| Formula | Space group | Case | Method | Remark | Result |
|---|---|---|---|---|---|
| Mo2N(100) surface | Pmmn | film thickness 4.3 Å | r²SCAN | - | surface energy per unit area 2.83 J m⁻² |
| FrLuS2 | P63/mmc | - | GGA-PBEsol | - | single-crystal elastic constant C13 26.38 GPa; single-crystal elastic constant C33 100.9 GPa; single-crystal elastic constant C44 26.58 GPa; Poisson's ratio from the Hill-averaged bulk and shear moduli 0.248; longitudinal wave velocity of the polycrystalline aggregate 3.505 km/s; polycrystalline shear wave velocity 2.028 km/s |
| BaNbP2O8 | P-3m1 | - | BEEF-vdW | doubtful: it includes the strain energy of another functional's geometry | heat of formation -2.60 eV/atom |
| Ba2WO5 | Pnma | Fe substituting for W, 1 in 4 | HSE | - | calculated HOMO-LUMO energy gap ΔE_HL 1.680 eV; total spin moment m_s of the cell 4 Bohr magnetons; largest local spin magnetic moment μ_spin 2.575 Bohr magnetons |
| Sr4MgZn3 | Pmm2 | - | r²SCAN | - | N(E) within ~0.4 eV of E_F 0.853 states/eV per atom |
| Ir2Rh(0001) surface | P-3m1 | film thickness 6.6 Å | r2SCAN+SOC | - | surface energy per unit area 2.40 J m⁻² |
| Hf2Co3Al | P63/mmc | (10-10) surface, 8.7 Å film | r²SCAN | doubtful: the cells may be in different spin or electronic states, so their differences needn't come from the stated change | surface energy per unit area 2.52 J m⁻² |
| RbAuTe | P63/mmc | Ba substituting for Rb, 1 in 8 | PET-OMat-S (machine-learned potential) | - | energy of substitution -1.12 eV |